## the reaction Sc(Me-amd)2* + H* → Sc(Me-amd)* + HMe-amd* on Sc/Si-terminated ScSi(010) (axes c < a < b), HMe-amd: N,N'-dimethylacetamidine, Me-amd: N,N'-dimethylacetamidinate
rev-vdW-DF2 results
remark: this method puts whole depositions too far uphill
energy of reaction with all species adsorbed separately: 2.55 eV

## an extra O atom in amorphous Ti47N33O20, mean over cells, without zero-point energy
PBEsol on rescaled r²SCAN geometries results
remark: not checked against measurements; a cell of the glass isn't fully settled; the settled glass's own saddles weren't calculated, which makes the barrier unsure; one hop may have a higher saddle; an unconverged hop may be higher; exchange with the host's own atoms wasn't searched, and may be easier; for H in metallic glasses such barriers are mostly above the measured ones; a learned potential made the glass
activation energy Qp for permeation from gaseous triplet O2 on a per-atom basis: -1.92 eV

## 4H-SiC(0001) with one OH on every top-layer Si atom, ordered monolayer of the silanetriol C12H25F3O3Si (O-H* + R-Si(OH)3 → O-Si(OH)2R* + H2O, R = 12,12,12-trifluorododecyl), areal density 4.07 nm⁻², 1-molecule supercell
optB88-vdW on rev-vdW-DF2 geometries results
remark: not checked against measurements; on the hexagonally stacked one of this polytype's two terraces; the silanes aren't cross-linked
energy change per molecule on reaction of the gas with the uncoated surface (negative if energy is released): -1.88 eV

## zirconium disilicide (space group Cmcm), Pt diffusion via vacancies, replacing Zr, paired with a vacancy on the Zr sublattice, axis lengths c < a < b
RPBE on r²SCAN geometries results
remark: not checked against measurements; activation energies built on it missed their lab check
migration barrier Em (∥ [100]): 3.26 eV
upper estimate of the hopping barrier for two-dimensional migration within the (010) plane: 3.64 eV
upper bound on the migration barrier for three-dimensional diffusion: 4.63 eV
peak energy of the highest impurity–vacancy exchange step, measured from the most strongly bound impurity–vacancy pair: 3.26 eV

## alpha-quartz SiO2 (space group P3221), F on O's site next to interstitial H, net spin 0 μB at charge +2 and 1 μB at charge +1, in a metastable form at charge +1
HSE06 + one-dimensional multiphonon theory results
remark: one charge is never the lowest (negative U); the pair isn't bound at some charges; the carrier changes its orbital on the way; one vibration describes it poorly; from an extrapolated curve; near or past the s-wave limit, so it only shows fast capture; such values missed their lab check badly, and real capture can be far faster
direct MPE electron capture cross section at 300 K (initial charge +2): 1.7e-12 cm²
direct MPE electron capture cross section at 150 K (initial charge +2): 3.7e-12 cm²
direct MPE electron capture cross section at 450 K (initial charge +2): 1.1e-12 cm²
nonradiative electron capture coefficient at 300 K, direct multiphonon emission, for a center initially in charge state +2: 2.9e-05 cm³/s
activation energy of the electron capture cross-section near 300 K, charge state +2: -0.03 eV

## amorphous InZnO_x (In/Zn = 1/1), O atom (bonded to 2 In and 2 Zn; 2.87 Å from the defect) at an O vacancy (charge +2; the missing O was bonded to 2 In and 2 Zn; nearest metals Zn at 2.1 Å, Zn at 2.2 Å, In at 2.3 Å, In at 2.8 Å and In at 3.3 Å)
r²SCAN results
remark: such values missed their lab check; a learned potential made the glass
¹⁷O quadrupole coupling constant (C_Q): 2.32 MHz
quadrupolar asymmetry: 0.62

## YF3(010) with a single YF3 unit added, reaction YCl* + F* + SiCl4(g) → YCl2* + SiFCl3(g) at the added Y atom (originally bonded to 6 F), simulation cell with a 1.66 nm² cross-section parallel to the surface
rev-vdW-DF2//r²SCAN+rVV10 results
remark: not checked against measurements
reaction energy for uptake of the ligand: -0.12 eV

## Al_Zr point defect close to the interface of amorphous ZrO2 on amorphous Al2O3, 7-coordinated site (all O) in amorphous ZrO2, 1.3 Å away from interface 1
HSE results
remark: one site in one model
net spin magnetic moment in charge state 0: 1 μB
nearest-neighbor distance of the Al atom, to O, charge state 0: 1.748 Å
IAO partial charge on Al (charge state 0): 1.29 e
largest Hirshfeld-projected spin on any one atom, an O atom, charge state 0: 0.59 μB

## isolated Ge adatom on a 1T-HfS2 monolayer
r²SCAN+rVV10 results
remark: may depend on the cell and k-mesh
adatom–S bond length (shortest) at the lowest-barrier diffusion transition state: 2.36 Å
Δz from the clean surface's topmost atom, at the saddle point of the hop with the lowest activation energy: 1.45 Å
net Bader charge at the saddle point of the lowest-energy hopping path: 0.88 e
absolute value of the Hirshfeld-projected spin moment on the adatom, easiest-hop TS: 0.22 μB

## dimerized Si(100)-(2×1) with one terminal Si-H bond per dimer atom, etch step (*Si)2(*SiH)Si• + SF6(g) → (*Si)2(*SiH)SiF + SF5(g) (the dangling bond taking F from SF6), computational cell spanning 1.18 nm² in the surface plane
transition-state theory on r²SCAN+rVV10 results
remark: this method missed its lab check on barriers; semilocal DFT tends to lower or remove radicals' barriers
log base 10 of the number of barrier crossings per second per open site from the gas at 25 °C and 1 Torr: 0.8
log base 10 of the number of barrier crossings per second per open site from the gas at 250 °C and 1 Torr: 2.1
log base 10 of the number of barrier crossings per second per open site from the gas at 600 °C and 1 Torr: 3.0
common logarithm of the rate coefficient in s⁻¹ for crossing the barrier from the adsorbed state at 25 °C: 7.6
common logarithm of the rate coefficient in s⁻¹ for crossing the barrier from the adsorbed state at 250 °C: 10.1
common logarithm of the rate coefficient in s⁻¹ for crossing the barrier from the adsorbed state at 600 °C: 11.6

## SiHI2OH + H2O → SiI2(OH)2 + H2 TS (protolysis, gas phase), on the singlet potential energy surface
ωB97X-D3(BJ) results
modulus of the imaginary frequency ω‡: 1376 cm^-1
Si–H distance for the extra bond between the two reactants: 1.85 Å
Si-H Mayer bond order (extra bond between the reactants): 0.18
Hirshfeld charge of the first reactant fragment: -0.16 e

## Ta4N5 (space group I4/m), Hf atom occupying a Ta lattice site
r²SCAN results
remark: not checked against measurements
Hf impurity formation energy, referenced to bulk Hf and bulk Ta: -1.47 eV

## clean rhodium (111) surface, ordered monolayer of the carboxylic acid C8H8O2 (R-COOH → RCOO* + ½ H2, R = benzyl), areal density 4.02 nm⁻², 2-molecule supercell
rev-vdW-DF2 results
remark: not checked against measurements
energy change per molecule on reaction of the gas with the uncoated surface (negative if energy is released): -1.35 eV
monolayer formation energy per unit area from the uncoated surface and the gas (negative if favourable): -5.4 eV/nm²
work function of the bare surface: 5.45 eV

## monoclinic hafnium dioxide (space group P2_1/c), P interstitial, charge state +3, free-carrier scattering neglected, directionally averaged
HSE06 (partly with r²SCAN force constants) + T-matrix and Boltzmann transport results
remark: the same calculation in r2SCAN missed its lab check on dopants that give free carriers; the defect's scattering is probably a little low; the host's anharmonic force constants fit less well than usual
lattice thermal conductivity (LTC) with 1 × 10^17 defects/cm^3 at T = 300 K: 13.0 W/(m K)
κL at 300 K with 1 × 10¹⁸ defects/cm³: 13.0 W/(m K)
lattice heat conductivity for 1 × 10¹⁹ defects per cubic centimeter at 300 K: 12.5 W/(m K)
lattice thermal conductivity at 300 K for a defect concentration of 1 × 10²⁰ cm⁻³: 9.65 W/(m K)
phononic thermal conductivity at 300 K with 1 × 10²¹ defects per cubic centimetre: 4.86 W/(m K)

## (0001) surface of AlN, three quarters of its topmost aluminum atoms capped by NH2 and the remainder by NH3, following adsorption of 1.0 HCl per square nanometer, simulation cell with a 1.00 nm² cross-section parallel to the surface
r²SCAN+rVV10 results
remark: a rebuilt layer, which a real surface needn't reach; from a provisional projection; the polar slab has an unscreened field
mean ICOHP of the intact N–Al back bonds before modification, for surface N bonded to 1 H of the added atoms: -5.74 eV
average N-Al back-bond ICOHP after surface modification (unbroken bonds, surface N with 1 added H): -5.60 eV

## gas-phase ligand exchange MoH2(EtCp)2 + AlH3 → MoH3(EtCp) + AlH2(EtCp)
ωB97X-D3(BJ) results
bond length r(Mo–C) (reactant 1, reacting bond): 2.22 Å
Mo–C Mayer bond order in the first reactant (reacting bond): 2.37
Hirshfeld charge of Mo in the first reactant: 0.35 e
separation between the Al and H atoms of the second reactant's reacting bond: 1.59 Å
Mayer's bond order for the reacting aluminum-hydrogen bond in the second-listed reactant: 0.95
Hirshfeld charge on Al in the second reactant: 0.49 e

## boron nitride (space group F-43m), N replacing B at a full screw dislocation, Burgers vector 1/2⟨110⟩, line along ⟨110⟩, lowest-energy core found, one defect per 10.2 Å of dislocation line
HSE06 on r²SCAN geometries results
remark: not checked against measurements
most stable charge state at the dislocation core with the Fermi level at mid-gap: -1 e
equilibrium charge state q in the bulk for EF = E_VBM + Eg/2: 0.00 e
charge transition level ε(0/-1) at the dislocation core, relative to the bulk VBM: 2.71 eV
charge transition level ε(-1/-2) at the dislocation core, relative to the bulk VBM: 4.07 eV
charge transition level ε(+2/+1) in the bulk, relative to the VBM: 1.44 eV
charge transition level ε(+1/0) in the bulk, relative to the VBM: 2.81 eV

## solid Os(C12H13)(C5Me5) (C12H13 has SMILES CC1(C)C=CC=C2C=CC=C[C-]21), hypothetical molecular crystal, P21/c, primitive cell containing 4 f.u., structure prototype: the Ru analog
PBE0-D4//rev-vdW-DF2 results
remark: the same calculation in rev-vdW-DF2 missed its lab check on differences between like compounds
sublimation energy at 0 K without ZPE: 99.9 kJ mol⁻¹
estimated sublimation enthalpy ΔH_sub at 298 K (static ΔE_sub − 2RT): 95.0 kJ mol⁻¹
D4 contribution to ΔE_sub (static): 121.1 kJ mol⁻¹

## non-crystalline Zn2SiO4, reaction Si-O + H2 → Si-H + H-O of one molecule with one Si-O bond, attack on the Si of one SiO4 unit, at a 1.65 Å bond selected for a low-lying product, leaving O shared by 1 Si and 2 Zn at 91° and 111° to that bond
PBE0-D3(BJ) on r²SCAN+rVV10 geometries results
remark: a learned potential made the glass; reducing the cations instead may be far more favourable
calculated supercell bandgap at the Γ point in the transition state: 3.80 eV
calculated band gap Eg of the simulation cell (Γ point, product): 4.85 eV

## the reaction Co(Me-amd)2* + H* → Co(Me-amd)* + HMe-amd* on Co/Si-terminated CoSi(100) precovered with 10.2 H per nm², 1.56 nm² cell, HMe-amd: N,N'-dimethylacetamidine, Me-amd: N,N'-dimethylacetamidinate
RPBE//rev-vdW-DF2 results
remark: a lower minimum lies just before the saddle; DFT didn't follow the whole path
reaction barrier referenced to the separately adsorbed reactants: 1.33 eV

## gas-phase protolysis Ti(CH3)2Cp2 + HI → Ti(CH3)Cp2I + CH4
transition-state theory with Eckart tunneling on PBE0-D3(BJ)//ωB97X-D3(BJ) results
remark: the same calculation in ωB97M-V missed its lab check on rates
log10 k at 100 °C (high-pressure limit, k in cm³ molecule⁻¹ s⁻¹): -13.6
log10 k at 200 °C (high-pressure limit, k in cm³ molecule⁻¹ s⁻¹): -13.8
log10 k at 300 °C (high-pressure limit, k in cm³ molecule⁻¹ s⁻¹): -13.9
log10 k at 400 °C (high-pressure limit, k in cm³ molecule⁻¹ s⁻¹): -14.0

## the aqueous cleavage of the Si-O bond of SiH3-OH by acid hydrolysis with H3O⁺, 3 further explicit waters, etchant at 1 mol/L, associative path
PBE0-D3(BJ)/SMD//B3LYP-D4 results
remark: this method missed its lab check; the change with temperature is unreliable; probably too high, as the hydronium must stay beside the bond
log10 of the Eyring rate constant per bond (s⁻¹) at 80 °C and 1 M etchant: 4.8
log10 of the Eyring rate constant per bond (s⁻¹) at 160 °C and 1 M etchant: 4.9

## gaseous ZrF2Cl2, name: dichlorodifluorozirconium
binary-encounter-Bethe (BEB) theory on G0W0 levels//ωB97X-D3(BJ) results
remark: not checked against measurements
total electron impact ionisation cross-section at 15 eV: 0.988 Å²
total electron impact ionisation cross-section at 20 eV: 3.77 Å²
total electron impact ionisation cross-section at 30 eV: 7.77 Å²
total electron impact ionisation cross-section at 50 eV: 11.3 Å²
total electron impact ionisation cross-section at 70 eV: 12.3 Å²
total electron impact ionisation cross-section at 100 eV: 12.3 Å²

## SiH2I2 adsorbed on the PF3-precovered (2.6 nm⁻²), Ni/Si-terminated NiSi(111) surface, 1.16 nm² of surface per periodic cell
rev-vdW-DF2 results
remark: this method missed its lab check on clean surfaces; it may split as it lands
adsorption energy E_ads (negative = bound): -0.46 eV

## 2H-MoSe2 (P63/mmc) with Ru on 4.17% of the Mo sites (6.7×10²⁰ cm⁻³), bulk layered crystal, periodic array of neutral dopants, at the undoped r2SCAN+rVV10 lattice, site symmetry mm2, no spin-orbit coupling
HSE06 on r²SCAN+rVV10 geometries results
remark: not checked against measurements; another form is close in energy, and other methods may prefer it
v_doped/v_undoped (conduction band velocity, supercell folding corrected, at the filling level for one electron per dopant): 0.97
conduction-band unfolding weight at the nominal Fermi energy for one electron per impurity: 77 %
proportion of conduction-band wavefunction weight on Ru sites at EF assuming one electron per dopant: 2.5 %
contribution of the replaced host atom to the conduction band before doping, at the Fermi level for one electron per dopant: 3.1 %

## amorphous multicomponent oxide with In, Ga and Zn cations in a mole ratio of 1:2:1, O atom (neighbours Ga at 1.81 Å (which has 4 O), Ga at 1.86 Å (4 O), In at 2.21 Å (4 O); 2.58 Å from the defect) at an O vacancy holding two H (charge 0; as two H on metals; the missing O was bonded to 1 In, 1 Ga and 1 Zn; nearest metals Zn at 1.8 Å, Ga at 2.1 Å, In at 2.6 Å, Ga at 3.1 Å and Ga at 3.2 Å)
LAK on r²SCAN geometries results
remark: such values missed their lab check; a learned potential made the glass
¹⁷O quadrupole coupling constant (C_Q): 5.54 MHz
quadrupolar asymmetry: 0.55

## zinc-blende indium monophosphide, Cd-Cd pair (Cd_In–Cd_In), charge -1, spin 1/2, about C2v symmetry, nucleus: P with 2 In at 2.52 Å and 2 Cd at 2.60 Å, with the most spin
PBEsol on HSE06 geometries results
remark: probably depends on the cell's size
Voronoi spin population of the atom: 0.178 electrons

## amorphous InGaO_x (In/Ga = 1/2), O atom (bonded to 1 In and 2 Ga; to 3 Ga without the defect; 3.64 Å from the defect) at interstitial H (charge -1; as a hydroxyl; nearest metals Ga at 2.4 Å, In at 2.6 Å, Ga at 2.7 Å, Ga at 2.8 Å and Ga at 3.1 Å)
HSE06 on r²SCAN geometries results
remark: such values missed their lab check; a learned potential made the glass; metals trap two of the electrons, and in HSE06 such forms are almost never as stable as charge +1; includes a lasting rearrangement of the glass
¹⁷O quadrupole coupling constant (C_Q): -4.52 MHz

## ordered Ga0.25Al0.75P (space group P-43m), Au atom occupying an Al lattice site, ordered phase of the alloy
r²SCAN with HSE06 band edges results
maximum stable charge state: 1 e
lowest stable charge state: -2 e

## amorphous InGaO_x (In/Ga = 1/5), Ga atom (bonded to 5 O at 1.82 to 2.15 Å), quenched structure 4, no defects
HSE06 on r²SCAN geometries results
remark: such values missed their lab check; a learned potential made the glass
⁷¹Ga quadrupolar coupling constant C_Q: -26.7 MHz

## bare anatase TiO2(101), ordered monolayer of the carboxylic acid C8H8O2 (R-COOH → RCOO* + H*, R = benzyl, H* on a surface anion), 2.58 molecules per nm², 1 per cell
optB88-vdW on rev-vdW-DF2 geometries results
remark: not checked against measurements
energy change per molecule on reaction of the gas with the uncoated surface (negative if energy is released): -2.04 eV

## Cl loss from adsorbed AlCl3 to give AlCl2* and Cl* on the Al/Ir termination of IrAl(110) after preadsorption of 2.9 CH2CHCH2/nm², 1.02 nm² of surface per periodic cell
harmonic transition-state theory on rev-vdW-DF2 results
remark: this method missed its lab check on clean surfaces' barriers; the saddle has no imaginary mode on a rigid slab; may be too fast, as any rise to the separated fragments isn't counted
lg(k_fwd/s⁻¹) at 200 °C: 7.1
lg(k_fwd/s⁻¹) at 300 °C: 8.0
lg(k_fwd/s⁻¹) at 400 °C: 8.7
decadic logarithm of the reactive sticking coefficient at 300 °C in the absence of blocking by the layer: 0.0